Ba2V2O5 (space group P4/mmm) / r²SCAN / bulk modulus: 127 GPa
Sc5GeTe4 (space group I4/m) / r²SCAN+rVV10 / bulk modulus: 69 GPa
TlCuZn7Be7S16 (space group R3m) / r²SCAN / bulk modulus: 82 GPa
La3Pd15Bi2 (space group P6_3/mmc, no. 194) / r²SCAN / bulk modulus: 125 GPa
Li2ZnPtTi2O8 (space group P2_12_12_1, no. 19) / r²SCAN / bulk modulus: 125 GPa
La2CuO4 (space group Cmce, no. 64) / r²SCAN+U+rVV10 / bulk modulus: 141 GPa [experiment: bulk modulus = 114.5 GPa (polycrystal, 298 K, high-density powder samples)]
Zr8Rh7Bi8 (space group F-43m, no. 216) / r²SCAN / bulk modulus: 123 GPa
MgZn3TeS3 (space group Cmc21) / r²SCAN+rVV10 / bulk modulus: 66 GPa